Computed values

MoSiC2 (P63mc) by DFT (PBE) → lowest zone-centre optic mode frequency (negative when imaginary) 70.84 cm⁻¹